La2Pd2PBiO2 (P4mm), at 2.5 GPa; PBEsol; volume 18.5 A^3/atom
TaSrNO2 (P4mm); SevenNet-l3i5 (machine-learned potential); c44 82.85 GPa; Poisson's ratio (Voigt–Reuss–Hill average) 0.264; polycrystalline P-wave velocity 5.549 km/s; transverse acoustic velocity vT in polycrystalline form 3.143 km/s; Debye temperature ΘD from the average sound velocity 434.6 K
V2TiN (P4/nmm); WC (remark: doubtful: it includes the strain energy of another functional's geometry); enthalpy of formation -1.11 eV/atom
LiKSe (P-6m2), on the lattice of KLiS; PBEsol; calculated lowest direct bandgap 2.486 eV